crystal	space group	method	result
Hf2IrIn	P4/mmm	DFT (r2SCAN)	imaginary part of the interband dielectric function at 0.5 eV 25; imaginary part of the interband dielectric function at 0.75 eV 29; imaginary part of the interband dielectric function at 1 eV 33; imaginary part of the interband dielectric function at 1.25 eV 28; imaginary part of the interband dielectric function at 1.5 eV 26; imaginary part of the interband dielectric function at 2 eV 19
ZnPt2RhO6	Cmmm	DFT (r2SCAN)	imaginary part of the interband dielectric function at 0.5 eV 2.1; imaginary part of the interband dielectric function at 0.75 eV 1.8; imaginary part of the interband dielectric function at 1 eV 2.3; imaginary part of the interband dielectric function at 1.25 eV 2.2; imaginary part of the interband dielectric function at 1.5 eV 2.5; imaginary part of the interband dielectric function at 2 eV 5.6
Ti2GeN	P6_3/mmc	DFT (r2SCAN)	imaginary part of the interband dielectric function at 0.5 eV 38; imaginary part of the interband dielectric function at 0.75 eV 46; imaginary part of the interband dielectric function at 1 eV 43; imaginary part of the interband dielectric function at 1.25 eV 22; imaginary part of the interband dielectric function at 1.5 eV 17; imaginary part of the interband dielectric function at 2 eV 20
Pt3Ge	C2/m	DFT (r2SCAN)	imaginary part of the interband dielectric function at 3 eV 18; imaginary part of the interband dielectric function at 5 eV 8.5
La2Mg6Ag	C2/m	DFT (r2SCAN)	imaginary part of the interband dielectric function at 3 eV 9.5; imaginary part of the interband dielectric function at 5 eV 4.8
MnRhS4	P2_1/c	DFT (r2SCAN)	imaginary part of the interband dielectric function at 0.5 eV 0.51; imaginary part of the interband dielectric function at 0.75 eV 2.0; imaginary part of the interband dielectric function at 1 eV 10; imaginary part of the interband dielectric function at 1.25 eV 19; imaginary part of the interband dielectric function at 1.5 eV 25; imaginary part of the interband dielectric function at 2 eV 19
ScTi4N6	Cmcm	DFT (r2SCAN)	imaginary part of the interband dielectric function at 3 eV 10; imaginary part of the interband dielectric function at 5 eV 9.6
BaAu3As	I4mm	DFT (r2SCAN)	imaginary part of the interband dielectric function at 0.5 eV 23; imaginary part of the interband dielectric function at 0.75 eV 12; imaginary part of the interband dielectric function at 1 eV 12; imaginary part of the interband dielectric function at 1.25 eV 19; imaginary part of the interband dielectric function at 1.5 eV 21; imaginary part of the interband dielectric function at 2 eV 16
Ti2V3Mn	R-3m	DFT (r2SCAN)	imaginary part of the interband dielectric function at 3 eV 21; imaginary part of the interband dielectric function at 5 eV 9.7
RbCd4As3	R-3m	r2SCAN+rVV10	imaginary part of the interband dielectric function at 3 eV 17; imaginary part of the interband dielectric function at 5 eV 7.1
BaSrCuAl	R3m	r2SCAN+rVV10	imaginary part of the interband dielectric function at 0.5 eV 53; imaginary part of the interband dielectric function at 0.75 eV 45; imaginary part of the interband dielectric function at 1 eV 40; imaginary part of the interband dielectric function at 1.25 eV 26; imaginary part of the interband dielectric function at 1.5 eV 18; imaginary part of the interband dielectric function at 2 eV 7.4
Ca5Zn	P4/mmm	DFT (r2SCAN)	imaginary part of the interband dielectric function at 3 eV 2.7; imaginary part of the interband dielectric function at 5 eV 2.8
Hf3Ni2Cu	Cmmm	DFT (r2SCAN)	imaginary part of the interband dielectric function at 0.5 eV 80; imaginary part of the interband dielectric function at 0.75 eV 52; imaginary part of the interband dielectric function at 1 eV 28; imaginary part of the interband dielectric function at 1.25 eV 18; imaginary part of the interband dielectric function at 1.5 eV 13; imaginary part of the interband dielectric function at 2 eV 10
Y8Rh3Pt2	Cmmm	DFT (r2SCAN)	imaginary part of the interband dielectric function at 0.5 eV 52; imaginary part of the interband dielectric function at 0.75 eV 23; imaginary part of the interband dielectric function at 1 eV 23; imaginary part of the interband dielectric function at 1.25 eV 22; imaginary part of the interband dielectric function at 1.5 eV 20; imaginary part of the interband dielectric function at 2 eV 14
V3Mn	Cmcm	DFT (r2SCAN)	imaginary part of the interband dielectric function at 0.5 eV 74; imaginary part of the interband dielectric function at 0.75 eV 57; imaginary part of the interband dielectric function at 1 eV 37; imaginary part of the interband dielectric function at 1.25 eV 26; imaginary part of the interband dielectric function at 1.5 eV 26; imaginary part of the interband dielectric function at 2 eV 25
Ti4RuS8	C2/m	DFT (r2SCAN)	imaginary part of the interband dielectric function at 0.5 eV 31; imaginary part of the interband dielectric function at 0.75 eV 15; imaginary part of the interband dielectric function at 1 eV 13; imaginary part of the interband dielectric function at 1.25 eV 14; imaginary part of the interband dielectric function at 1.5 eV 12; imaginary part of the interband dielectric function at 2 eV 8.9
Pd8Au2Te	Immm	DFT (r2SCAN)	imaginary part of the interband dielectric function at 3 eV 11; imaginary part of the interband dielectric function at 5 eV 4.8
WMoCr2	P4/mmm	DFT (r2SCAN)	imaginary part of the interband dielectric function at 0.5 eV 27; imaginary part of the interband dielectric function at 0.75 eV 32; imaginary part of the interband dielectric function at 1 eV 36; imaginary part of the interband dielectric function at 1.25 eV 55; imaginary part of the interband dielectric function at 1.5 eV 39; imaginary part of the interband dielectric function at 2 eV 33
Ta2Ga3Al	C2/m	DFT (r2SCAN)	imaginary part of the interband dielectric function at 0.5 eV 52; imaginary part of the interband dielectric function at 0.75 eV 43; imaginary part of the interband dielectric function at 1 eV 32; imaginary part of the interband dielectric function at 1.25 eV 27; imaginary part of the interband dielectric function at 1.5 eV 27; imaginary part of the interband dielectric function at 2 eV 25
Y2Au2GeSi	P3m1	DFT (r2SCAN)	imaginary part of the interband dielectric function at 0.5 eV 6.6; imaginary part of the interband dielectric function at 0.75 eV 8.7; imaginary part of the interband dielectric function at 1 eV 11; imaginary part of the interband dielectric function at 1.25 eV 28; imaginary part of the interband dielectric function at 1.5 eV 38; imaginary part of the interband dielectric function at 2 eV 27
CaYZnGa	F-43m	DFT (r2SCAN)	imaginary part of the interband dielectric function at 0.5 eV 48; imaginary part of the interband dielectric function at 0.75 eV 68; imaginary part of the interband dielectric function at 1 eV 21; imaginary part of the interband dielectric function at 1.25 eV 10; imaginary part of the interband dielectric function at 1.5 eV 7.6; imaginary part of the interband dielectric function at 2 eV 21
MgAuIn	F-43m	DFT (r2SCAN)	imaginary part of the interband dielectric function at 3 eV 7.5; imaginary part of the interband dielectric function at 5 eV 3.7
Ca3GaAl3	C2/m	DFT (r2SCAN)	imaginary part of the interband dielectric function at 0.5 eV 44; imaginary part of the interband dielectric function at 0.75 eV 29; imaginary part of the interband dielectric function at 1 eV 25; imaginary part of the interband dielectric function at 1.25 eV 28; imaginary part of the interband dielectric function at 1.5 eV 24; imaginary part of the interband dielectric function at 2 eV 18
ErIrGe	Pnma	DFT (r2SCAN)	imaginary part of the interband dielectric function at 3 eV 13; imaginary part of the interband dielectric function at 5 eV 9.5
MgPtIn2	Cmcm	DFT (r2SCAN)	imaginary part of the interband dielectric function at 3 eV 16; imaginary part of the interband dielectric function at 5 eV 4.6
ScMgZrZn	F-43m	DFT (r2SCAN)	imaginary part of the interband dielectric function at 0.5 eV 58; imaginary part of the interband dielectric function at 0.75 eV 44; imaginary part of the interband dielectric function at 1 eV 32; imaginary part of the interband dielectric function at 1.25 eV 29; imaginary part of the interband dielectric function at 1.5 eV 24; imaginary part of the interband dielectric function at 2 eV 16
ZrTi2Co3	P4/mmm	DFT (r2SCAN)	imaginary part of the interband dielectric function at 3 eV 24; imaginary part of the interband dielectric function at 5 eV 9.6
YCo2Si2	I4/mmm	DFT (r2SCAN)	imaginary part of the interband dielectric function at 0.5 eV 47; imaginary part of the interband dielectric function at 0.75 eV 44; imaginary part of the interband dielectric function at 1 eV 27; imaginary part of the interband dielectric function at 1.25 eV 21; imaginary part of the interband dielectric function at 1.5 eV 17; imaginary part of the interband dielectric function at 2 eV 13
YAl2Ge2	P-3m1	DFT (r2SCAN)	imaginary part of the interband dielectric function at 3 eV 18; imaginary part of the interband dielectric function at 5 eV 12
La2Ni2Ge	C2/c	DFT (r2SCAN)	imaginary part of the interband dielectric function at 0.5 eV 55; imaginary part of the interband dielectric function at 0.75 eV 49; imaginary part of the interband dielectric function at 1 eV 39; imaginary part of the interband dielectric function at 1.25 eV 32; imaginary part of the interband dielectric function at 1.5 eV 28; imaginary part of the interband dielectric function at 2 eV 23
HfAuIn2	P4/mmm	DFT (r2SCAN)	imaginary part of the interband dielectric function at 0.5 eV 21; imaginary part of the interband dielectric function at 0.75 eV 22; imaginary part of the interband dielectric function at 1 eV 26; imaginary part of the interband dielectric function at 1.25 eV 19; imaginary part of the interband dielectric function at 1.5 eV 20; imaginary part of the interband dielectric function at 2 eV 28
CaCu6Sb2	P4/mmm	DFT (r2SCAN)	imaginary part of the interband dielectric function at 3 eV 11; imaginary part of the interband dielectric function at 5 eV 6.1